Calculated properties

We ran r²SCAN on UCu<sub>2</sub>Si<sub>2</sub> (P4/nmm, tetragonal) (remark: doubtful: it includes the strain energy of another functional's geometry) and found that its ΔH<sub>f</sub> is -0.35 eV per atom.
We ran r²SCAN on Mg4HfTiO8 (P-1) (remark: doubtful) and found that its electron effective mass m* is 3.21 m0.
We ran r²SCAN on MnPt<sub>3</sub> (P4/mmm, tetragonal) (+2.4% biaxial strain in the (001) plane) and found that its net magnetic moment μ is 0.00 μ_B/atom. As measured, unstrained MnPt3 (Cu3Au type, Pm-3m) has a saturation moment per atom of 1.03 μB (77 K).
When Co<sub>3</sub>Ni (P-6m2, hexagonal) is calculated with WC, the average DOS within approximately ±0.2 eV of the Fermi level is 0.977 states/eV per atom, the mean magnitude of the group velocity on the Fermi surface is 3.014 10⁵ m/s, the spin polarization near the Fermi level is -67.78 %, the largest on-site spin moment is 1.667 μB, the magnetocrystalline anisotropy energy (positive for an easy axis) is 0.011 meV atom⁻¹ and the MAE per unit volume (positive for easy-axis anisotropy) is 0.166 MJ/m³.